Computed values

Formula  Case  Theory  Remark  Result
Cu (111), bare  reaction [C6H5N]H* + RuO4 → [C6H5N]ORuO2(OH)* at a full inhibitor layer of aniline (bound by aniline → C6H6N* + ½ H2; 5.4 per nm²), less one molecule per cell,, 1.48 nm² surface unit cell, gas-phase pressure of 10 Pa  transition-state theory on r²SCAN+rVV10  not checked against measurements; the adsorbed precursor is ionized, so this holds only at about one per cell; with estimated vibrations  log10 of the attempt frequency for reaction from the adsorbed state in s⁻¹ at 250 °C 12.3; log10 of the rate constant from the adsorbed state in s⁻¹ at 250 °C 3.0
a-TiO2 (4.1 OH/nm²)  reaction [C2H3O2]* + MoCl5 → Cl* + [C2H3O2]MoCl4* at a full inhibitor layer of acetic acid (bound by AcOH + OH* → C2H3O2* + H2O; 4.1 per nm²), less one molecule per cell,, 1.46 nm² surface unit cell, gas-phase pressure of 10 Pa  transition-state theory on r²SCAN+rVV10  not checked against measurements; an unconfirmed saddle; one patch of a glass that a learned potential made; other bonds change too; with estimated vibrations  log10 of the attempt frequency for reaction from the adsorbed state in s⁻¹ at 400 °C 13.2; log10 of the rate constant from the adsorbed state in s⁻¹ at 400 °C 4.4